MgHg4STe2Se2 (Pm, No. 6) by B3LYP (remark: doubtful: it includes the strain energy of another functional's geometry) -> energy of mixing from MgHg4SSe4 and MgHg4STe4 in the R3m structure 8.510 meV/atom